DFT results

When MoSn₂S₃Te₃ in P3m1, No. 156 is calculated with rVV10, the mean atomic volume is 26 Å^3/atom. We ran DFT (LDA) on VF₂Cl₂ in P2/c, No. 13 (at a pressure of 4.5 GPa) and found that its magnetic moment per atom is 0.2 μB/atom. We ran DFT-PBEsol on Cu₂SiS₃ in Cmc2₁, No. 36 (under biaxial strain of -2% in the (001) plane) and found that its mean atomic volume is 17 Å^3/atom. When tantalum niobium nitride (TaNb₄N₅) in Amm2, No. 38 (lattice parameters set to TaW₄N₅ values) is calculated with r2SCAN+SOC, the electronic DOS in a window of about ±0.2 eV centered on the Fermi energy is 0.062 states/eV per atom.